Computed values

* rhombohedral IrCo2Ag [R-3m], Ni replacing Co (next to 9 Co and 3 Ir), with 25% nickel: MS-B86bl density of states N(E) averaged over approximately E_F ± 0.4 eV 0.958 states/eV per atom, spin polarization around the Fermi energy -42.91 %, total spin moment m_s of the cell 6.012 μ_B, largest single-site spin moment (m_max) 1.935 μ_B
* hexagonal PuIr3B2 [P6/mmm], Pd replacing Ir, 1-in-18 replacement: DFT (PBEsol) (remark: doubtful) substitution energy 0.59 eV
* wolframite-type MgWO4 [P2/c], Ni substituting for Mg, 1 in 8: DFT (r2SCAN) total spin moment m_s of the cell 2 μ_B, largest single-site spin moment (m_max) 1.681 μ_B
* cubic Yb4Os7Ge6 [Im-3m]: HISS density of states N(E) averaged over approximately E_F ± 0.4 eV 0.536 states/eV per atom